DFT results

rev-vdW-DF2//r2SCAN+rVV10 run on (11-20) facet of α-AlF3, reaction Al* + F* + Sn(acac)2(g) → Al(acac)* + SnF(acac)(g) at a top Al atom (originally bonded to 5 F), surface unit cell of 1.39 nm² (remark: not checked against measurements) finished: ligand uptake energy (negative = exothermic) = -1.57 eV
LAK on r2SCAN geometries run on a-InGaZnO (In:Ga:Zn = 3:1:2), In atom (bonded to 6 O; 3.46 Å from the defect) at interstitial H (charge -1; as H on metal; nearest metals Zn at 1.8 Å, In at 1.9 Å, Zn at 2.5 Å, In at 2.7 Å and Ga at 3.3 Å) (remark: such values missed their lab check, which had only other elements; a learned potential made the glass; usually not the lowest form at this charge; includes a lasting rearrangement of the glass; the sign means little, as η is near 1) finished: ¹¹⁵In quadrupole coupling C_Q (eQV_zz/h) = -186 MHz